| compound | system | theory | remark | result |
|---|---|---|---|---|
| interstitial H in amorphous In-Ga oxide (In:Ga = 1:2) | Fermi level at the conduction band minimum, against ½H2 | HISS | a learned potential made the glass; not checked against measurements | σ(E_f) over sites, q = +1 0.33 eV; intersite standard deviation of the energy of formation at charge -1 (hydride centres only at charge -1) 0.31 eV |
| chlorine substituting for oxygen in amorphous InGaZnO4 generated with a cooling rate of 3 K/ps | Fermi energy set to the CBM, with respect to ½Cl2 and ½O2 | HISS | a learned potential made the glass; not checked against measurements; some of its traps are shallow in r2SCAN, and may ionise in a larger cell | σ(E_f) over sites, q = -1 0.66 eV |
| interstitial Cl in amorphous In-Ga-Zn oxide (In:Ga:Zn = 4:2:3) | Fermi level at the conduction band minimum, against ½Cl2 | r²SCAN | a learned potential made the glass; not checked against measurements | σ(E_f) over sites, q = -1 0.52 eV |
| interstitial H in non-crystalline Ga2O3 | E_F at the CBM, referenced to ½H2 | DD-PBE0 | a learned potential made the glass; not checked against measurements | σ(E_f) over sites, q = +1 0.20 eV; σ(E_f) over sites, q = -1 0.36 eV; intersite standard deviation of the energy of formation at charge -1 (hydride centres only at charge -1) 0.37 eV |
| oxygen interstitial defect in amorphous In-Ga-Zn oxide of metal composition In:Ga:Zn = 4:1:1 | E_F at the CBM, referenced to ½O2 | HISS | a learned potential made the glass; not checked against measurements, and a related check on crystals missed | σ(E_f) over sites, q = 0 0.29 eV; σ(E_f) over sites, q = -2 0.46 eV |
| Cl on O's site in amorphous In-Ga-Zn oxide (In:Ga:Zn = 1:1:2) | Fermi level at the conduction band minimum, against ½Cl2 and ½O2 | HISS | a learned potential made the glass; not checked against measurements; some of its traps are shallow in r2SCAN, and may ionise in a larger cell | σ(E_f) over sites, q = -1 1.34 eV |
| Cl interstitial in an amorphous In-Ga mixed oxide (In:Ga = 3:1 by moles of metal) | E_F at the CBM, referenced to ½Cl2 | DD-PBE0 | a learned potential made the glass; not checked against measurements | σ(E_f) over sites, q = -1 0.28 eV |
| interstitial O in amorphous In-Ga-Zn oxide (In:Ga:Zn = 5:1:6) | Fermi level at the conduction band minimum, against ½O2 | r²SCAN | a learned potential made the glass; not checked against measurements, and a related check on crystals missed | σ(E_f) over sites, q = 0 0.27 eV; σ(E_f) over sites, q = -2 0.32 eV |
| Cl on O's site in amorphous In-Zn oxide (In:Zn = 1:2) | Fermi level at the conduction band minimum, against ½Cl2 and ½O2 | HISS | a learned potential made the glass; not checked against measurements; some of its traps are shallow in r2SCAN, and may ionise in a larger cell | σ(E_f) over sites, q = -1 0.97 eV |
| H_O (one H on an O site) in amorphous In-Ga-Zn oxide with In:Ga:Zn = 2:1:1 | Fermi energy set to the CBM, with respect to ½O2 and ½H2 | HSE06 (relaxed in HSE06) | a learned potential made the glass; not checked against measurements; some of its traps are shallow in r2SCAN, and may ionise in a larger cell | σ(E_f) over sites, q = -1 0.50 eV |
| substitutional Cl on the O site in amorphous Ga-Zn-O (Ga:Zn = 1:5) | Fermi energy set to the CBM, with respect to ½Cl2 and ½O2 | HSE06 (relaxed in HSE06) | a learned potential made the glass; not checked against measurements; some of its traps are shallow in r2SCAN, and may ionise in a larger cell | σ(E_f) over sites, q = -1 0.59 eV |
| fluorine interstitial defect in amorphous In-Ga-Zn oxide of metal composition In:Ga:Zn = 3:1:1 | E_F at the CBM, referenced to ½F2 | HSE | a learned potential made the glass; not checked against measurements | σ(E_f) over sites, q = -1 0.25 eV |
| fluorine incorporated in place of oxygen in the amorphous In2O3 network | Fermi energy set to the CBM, with respect to ½F2 and ½O2 | r²SCAN | a learned potential made the glass; not checked against measurements; the sites that gave a value needn't be typical; some sites trap no further electrons; some of its traps are shallow in r2SCAN, and may ionise in a larger cell | σ(E_f) over sites, q = -1 0.81 eV |
| interstitial F in amorphous In-Ga-Zn oxide (In:Ga:Zn = 1:2:1) | Fermi level at the conduction band minimum, against ½F2 | HSE06 (relaxed in HSE06) | a learned potential made the glass; not checked against measurements | σ(E_f) over sites, q = -1 0.21 eV |
| H interstitial in an amorphous Ga-Zn mixed oxide (Ga:Zn = 1:2 by moles of metal) | E_F at the CBM, referenced to ½H2 | HISS | a learned potential made the glass; not checked against measurements; some of its traps are shallow in r2SCAN, and may ionise in a larger cell | σ(E_f) over sites, q = -1 0.26 eV |
| hydrogen interstitial defect in amorphous In-Ga-Zn oxide of metal composition In:Ga:Zn = 1:3:6 | E_F at the CBM, referenced to ½H2 | HSE06 (relaxed in HSE06) | a learned potential made the glass; not checked against measurements; some of its traps are shallow in r2SCAN, and may ionise in a larger cell | σ(E_f) over sites, q = -1 0.43 eV |
| O vacancy with two H inside, in amorphous InGaZnO (cation ratio In:Ga:Zn = 1:4:1) | Fermi energy set to the CBM, with respect to ½O2 and ½H2 | HSE06 (relaxed in HSE06) | a learned potential made the glass; not checked against measurements | σ(E_f) over sites, q = +2 0.49 eV; σ(E_f) over sites, q = 0 0.34 eV |
| V_O+2H complex in a-InZnO (In:Zn = 2:1) | Fermi energy set to the CBM, with respect to ½O2 and ½H2 | DD-PBE0 | a learned potential made the glass; not checked against measurements | σ(E_f) over sites, q = +2 0.34 eV; σ(E_f) over sites, q = 0 0.31 eV |
| N_O defect in a-In-Ga-Zn-O with a cation ratio of In:Ga:Zn = 2:1:2 | Fermi energy set to the CBM, with respect to ½N2 and ½O2 | r²SCAN | a learned potential made the glass; not checked against measurements, and a related check on crystals missed; a single hole may be bound too weakly | σ(E_f) over sites, q = 0 0.14 eV |
| oxygen interstitial defect in amorphous In-Ga-Zn oxide of metal composition In:Ga:Zn = 1:1:4 | E_F at the CBM, referenced to ½O2 | HSE | a learned potential made the glass; not checked against measurements, and a related check on crystals missed | σ(E_f) over sites, q = 0 0.21 eV; σ(E_f) over sites, q = -2 0.40 eV |
| substitutional Cl on the O site in amorphous In-Zn-O (In:Zn = 5:1) | Fermi energy set to the CBM, with respect to ½Cl2 and ½O2 | r²SCAN | a learned potential made the glass; not checked against measurements; the sites that gave a value needn't be typical; some sites trap no further electrons; some of its traps are shallow in r2SCAN, and may ionise in a larger cell | σ(E_f) over sites, q = -1 0.48 eV |
| oxygen interstitial defect in amorphous In-Ga-Zn oxide of metal composition In:Ga:Zn = 2:3:1 | E_F at the CBM, referenced to ½O2 | r²SCAN | a learned potential made the glass; not checked against measurements, and a related check on crystals missed | σ(E_f) over sites, q = 0 0.23 eV; σ(E_f) over sites, q = -2 0.35 eV |
| substitutional N on the O site in amorphous In-Ga-O (In:Ga = 2:1) | Fermi energy set to the CBM, with respect to ½N2 and ½O2 | DD-PBE0 | a learned potential made the glass; not checked against measurements, and a related check on crystals missed; a single hole may be bound too weakly | σ(E_f) over sites, q = 0 0.16 eV |
| N on O's site in amorphous In-Ga-Zn oxide (In:Ga:Zn = 10:1:1) | Fermi level at the conduction band minimum, against ½N2 and ½O2 | HSE | a learned potential made the glass; not checked against measurements, and a related check on crystals missed; a single hole may be bound too weakly | σ(E_f) over sites, q = 0 0.22 eV |
| N_O defect in a-In-Ga-Zn-O with a cation ratio of In:Ga:Zn = 2:2:1 | Fermi energy set to the CBM, with respect to ½N2 and ½O2 | r²SCAN | a learned potential made the glass; not checked against measurements, and a related check on crystals missed | σ(E_f) over sites, q = +1 0.37 eV; σ(E_f) over sites, q = -1 0.31 eV |